Calculated properties

1. bare rutile SnO2(110), reaction Sn* + H(Me2amd)(g) → Sn(Me2amd)* + H* (on O) (Me2amd = N,N'-dimethylacetamidinate) at a top Sn atom (originally bonded to 5 O), 1.29 nm² cell: HSE06-D3(BJ)//r2SCAN+rVV10 (remark: not checked against measurements; sensitive to the slab's thickness) reaction energy ΔE for taking up the ligand -3.46 eV
2. α-Al2O3 (space group R-3c), Sb on Al's site, in its lowest form at each charge: DD-r2SCAN (remark: the supercell may bias an open shell's anisotropy; not checked against measurements) linear strain dependence of the formation energy under in-plane biaxial tension on (001), defect charge -1, Fermi level pinned at the valence band edge -690 meV/%, first derivative of the defect formation energy with respect to tensile strain, [100] uniaxial stress, q = -1, Fermi level pinned at the top of the valence band -243 meV/%
3. the reaction SiH4* + Cl* → SiH3* + HCl* on Si-terminated ZrSi2(021) (axes c < a < b): r2SCAN+rVV10//rev-vdW-DF2 (remark: the same calculation in rev-vdW-DF2 missed its lab check; probably too high; only an estimate, as no saddle converged) barrier height from the separately adsorbed reactants 1.44 eV
4. polar orthorhombic (Pca21) ZrO2 with Sm on 12.5% of the cation sites and compensating vacancies on 3.12% of the O sites, stress-free, one quasi-random Zr28Sm4O62 cell, single domain, axis 1 the long one and 3 along the polarization as counted from fluorite: DFT (r2SCAN) (remark: not checked against measurements; a more distorted form of the stress-free polar phase is lower) elastic stiffness C11 313 GPa, elastic stiffness C22 353 GPa, elastic stiffness C33 369 GPa, elastic stiffness C23 133 GPa, elastic stiffness C13 111 GPa, elastic stiffness C12 130 GPa
5. 2H-WSe2 (P63/mmc) with Ta on 12.5% of the W sites (2.0×10²¹ cm⁻³), bulk layered crystal, periodic array of neutral dopants, at the undoped r2SCAN+rVV10 lattice, no spin-orbit coupling: HSE06 on r2SCAN+rVV10 geometries (remark: this method missed its lab check; the sampled k-points may miss some valleys) hole optical effective mass (undoped host, same hole concentration, jellium background) 0.798 m_e, unscreened Drude plasma frequency of the pure host with equivalent jellium-compensated hole doping 1.87 eV
6. AlN(0001) with every outermost Al atom capped, 75% by NH2 and 25% by NH3, reaction N-H* + Hf(OiPr)4 → N-Hf(OiPr)3* + iPrOH (Hf(OiPr)4 = tetraisopropoxohafnium), 1.00 nm² surface unit cell: r2SCAN+rVV10 (remark: crowded by its periodic images; the polar slab has an unscreened field) atoms-in-molecules (AIM) charge of the reacting H atom at the transition state 0.62 e, atoms-in-molecules (AIM) charge of the reacting Hf atom at the transition state 2.67 e, atoms-in-molecules (AIM) charge of the reacting O atom at the transition state -1.24 e
7. diamond-cubic germanium, phosphorus–vacancy pair (E center) (V_Ge–P_Ge), at the measured lattice, charge -1, atom: Ge with 3 Ge at 2.50 to 2.51 Å, 2.0 Å from the defect: HSE06 ΔSCF on r2SCAN geometries (remark: such values missed their lab check; the ground state's spin is unsure; one k-point can split like atoms by about 0.3 eV) Ge 2p core-level shift relative to the perfect crystal -0.94 eV
8. CH2NCH adsorbed on Mo/N-terminated β-Mo2N(001): optB88-vdW//rev-vdW-DF2 (remark: the same calculation in rev-vdW-DF2 missed its lab check; the program warned about an electronic state) E_form (ref. CH4(g), NH3(g), H2(g)) 1.25 eV
9. Sn-doped anatase TiO2 (1 Sn replacing Ti per 8 f.u.), film orientation: (001), biaxial strain: +2%, space group: P-42m, axes: ideal anatase cell with a ≤ b: DFT (LDA) (remark: the same calculation in PBEsol on the r2SCAN+rVV10 structure missed its lab check) optical dielectric constant along the a axis 6.44, electronic dielectric constant ε_∞ along b 6.44, ε^∞_cc 6.07
10. a free-standing (111) film of 8 cation layers cut from monoclinic (P21/c) Hf0.5Zr0.5O2, Hf and Zr in alternate planes, with 4 H2O taken up on each face per 49 Å² cell: r2SCAN+rVV10 (remark: not checked against measurements) relative energy (references: bulk monoclinic P21/c and free H2O, 0 K) -30.7 meV per cation
11. Cl on the W site at the (114)[1-10] symmetric tilt grain boundary in C11b WSi2, one segregated atom for every 0.82 nm² of boundary: DFT (PBEsol) (remark: not checked against measurements) Rice-Wang change in work of separation per solute atom, solute at its most stable site on either fracture surface (negative if embrittling) -4.69 eV
12. gaseous MoCl5(NCO), name: pentachloro(isocyanato)molybdenum: binary-encounter-Bethe (BEB) theory on Hartree-Fock orbitals with an ωB97M-V threshold (remark: not checked against measurements; Hartree-Fock's electronic state may differ from DFT's) total electron-impact ionization cross section at 100 eV 21.8 Å², total electron-impact ionization cross section at 200 eV 17.5 Å², total electron-impact ionization cross section at 500 eV 10.3 Å², total electron-impact ionization cross section at 1000 eV 6.28 Å²
13. gas-phase dissociation Mg(O2CH)2⁺ (rearranged) → Mg(O2CH)⁺ + O2CH: ωB97M-V//ωB97X-D3(BJ) (remark: not checked against measurements) ΔE_diss(0 K) 2.11 eV
14. Sn:ZrO2, monoclinic P21/c, with Sn on 6.25% of cation sites and uncompensated V_O on 3.12% of O sites, fully relaxed, single Zr30Sn2O62 SQS: DFT (LDA) (remark: not checked against measurements) smallest of the three pseudocubic lattice parameters 5.053 Å, middle pseudocubic lattice parameter 5.196 Å, length of the longest pseudocubic cell edge 5.231 Å
15. cyclo[CH(SiH)CHCHCHCH]* -> (Cp)* + SiH* on Si-terminated NiSi2(111): r2SCAN+rVV10//rev-vdW-DF2 (remark: not checked against measurements) Δ_rE for separately adsorbed species 0.34 eV
16. bare Si0.5Ge0.5(100)-p(2×2) with asymmetric dimers, recoil ejection of Ge from the surface, kick 25° from the outward normal at a random open azimuth to the Ge atom, which has 2 Ge-Ge and 1 Ge-Si bonds to the surface and is outermost, 1.22 nm² cell at 0 K, one trajectory after a recoil of 6.7 eV: r2SCAN molecular dynamics pull-back force on Ge at 13.9 fs 2.47 eV/Å, pull-back force on Ge at 28.49 fs 3.10 eV/Å, pull-back force on Ge at 49.69 fs 2.28 eV/Å, pull-back force on Ge at 76.74 fs 1.29 eV/Å, pull-back force on Ge at 108.53 fs 0.75 eV/Å, pull-back force on Ge at 160.21 fs 0.34 eV/Å